First-principles data

As2 In4 N1 P1 (Cm), uniaxially strained by +3% along [001] | BEEF-vdW (remark: without LO-TO splitting) | maximum zone-center phonon frequency (no LO-TO splitting) 405 cm^-1
Cd1 F2 I2 Rb2 (I4/mmm), (001) plane strained biaxially by -1.5% | DFT-r2SCAN | a-axis lattice constant 4.743 Å | c-axis length 17.54 Å | crystal density 4.840 g/cm³ | average nearest-neighbor distance 2.693 Å | minimum first-shell distance around Rb 2.990 Å | distance from rubidium to the furthest atom in its first coordination sphere 2.990 Å
AgNiP (I4/mmm) | PET-OMat-S (machine-learned potential) | lowest optical phonon frequency at Γ (imaginary shown as negative) 56.97 cm^-1
As2 In5 Sb3 (R3m) | PET-OMAD-S (machine-learned potential) | elastic stiffness c44 19.19 GPa | Poisson's ratio ν$_{H}$ in the Hill approximation 0.301 | hardness (Vickers, empirical estimate) 3.180 GPa | longitudinal sound velocity v$_{l}$ (polycrystalline) 3.618 km/s | transverse sound velocity v$_{t}$ of the polycrystalline aggregate 1.931 km/s | elastic Debye temperature θ$_{D}$ 202.2 K